Calculated properties

Formula & Functional & Minimum adsorbate–surface C–Ir distance [Å] & Minimum adsorbate–surface O–Ir distance [Å] & Intramolecular C–H bond length of the adsorbed species [Å] & Longest carbon-carbon bond length in the adsorbate [Å] & Intramolecular C–O bond length of the adsorbed species [Å] & Maximum C–F bond distance in the adsorbate [Å] \\
\hline
CHC(CF3)O on Ir(100) & rev-vdW-DF2 & 2.02 & 2.10 & 1.09 & 1.53 & 1.38 & 1.36 \\